First-principles data

At the LAK with a full core hole on r2SCAN geometries level, an O atom (neighbours Zn at 1.92 Å (which has 4 O), Zn at 2.03 Å (4 O), In at 2.09 Å (6 O), In at 2.28 Å (6 O); 1.77 Å from the defect) at an O vacancy (charge +2; the missing O was bonded to 1 In, 1 Ga and 2 Zn; nearest metals Zn at 1.6 Å, In at 2.3 Å, Zn at 2.3 Å, Ga at 2.7 Å and In at 3.4 Å) in amorphous phase of InGaZnO4 (270 K/ps quench) (remark: such values missed their lab check; a learned potential made the glass) shows a shift of the onset of the O K-edge absorption (relative to the same atom without the defect) of 0.50 eV and a shift of the centroid of the O K-edge absorption (relative to the same atom without the defect) of -0.03 eV.